Calculated properties

| formula | symmetry | system | theory | remark | result |
|---|---|---|---|---|---|
| Cu3Sn | P63/mmc | dilute Y solute | r²SCAN | it replaces Sn; with a chemical potential of 0.0 eV for the replaced atom | solution energy E_sol (elemental solute reference) -0.52 eV |
| Sr2Al2O5 | Ima2 | Cl on O's site, site 8c at 0.14 0.05 0.49 | r2SCAN with HSE06 band edges | - | transition level ε(+1/0) measured from the VBM 4.00 eV; transition level ε(+1/0) measured down from the CBM 0.57 eV; transition level ε(0/−1) measured from the VBM 4.17 eV; transition level ε(0/−1) measured down from the CBM 0.40 eV |